- Sn2Si5 (C2/m): HSE06 shortest distance between two atoms other than H 2.333 Å
- Ge3Si (P21/m): HSE06 shortest distance between two atoms other than H 2.396 Å